First-principles data

| formula | symmetry | system | theory | remark | ionization potential (IP) [eV] |
|---|---|---|---|---|---|
| Ag1 B1 S2 | - | (100) film, approximately 13 Å thick, indexed in the ordered unit cell, with Se on the outermost S sites | HSE | - | 6.19 |
| Cl1 F1 Rb1 | I4/mmm, No. 139 | (100) facet, d_slab = 7.9 Å | HSE | - | 6.13 |
| Cd2 O1 S1 | Cmc2_1, No. 36 | (110) facet, d_slab = 10.5 Å | MS-B86bl | doubtful: the cells may differ in a second way, such as a distortion that only some of them made, so their differences needn't come from the stated change | 5.47 |
| O3 V1 Zn1 | P-1, No. 2 | (001) facet, d_slab = 10.0 Å | r2SCAN+rVV10 | - | 5.30 |
| RbNaCdO2 | - | (001) film, about 7 Å thick (on the ordered crystal's own axes), with K for the outermost Rb | HLE17 | - | 4.78 |
| Ca2 O4 Zr1 | Pbam, No. 55 | (100) facet, d_slab = 8.5 Å | GGA-PBEsol | - | 5.65 |
| Al1 Ge1 Te3 | - | Va_Te^0 defect in a sheet, cell size N_atoms = 40 | HSEsol | - | 5.79 |
| Cs2 F6 Rb1 Sc1 | Fm-3m, No. 225 | (110) facet, d_slab = 6.6 Å | HISS+SOC | - | 9.10 |
| Bi2 S1 Se2 | R3m, No. 160 | sheet, 2L | HSE06+D3 | doubtful | 6.71 |
| Ag1 Ba1 Bi1 S3 | P2_1/m, No. 11 | (100) facet, d_slab = 8.2 Å | GGA-PBEsol | - | 5.00 |
| CsSrBr3 | R3c | (11-20) surface, 12.5 Å film | r²SCAN | - | 6.80 |
| Bi4 Mg1 Sr2 Zn1 | I-4m2, No. 119 | (100) facet, d_slab = 4.5 Å | GGA-PBEsol | - | 3.92 |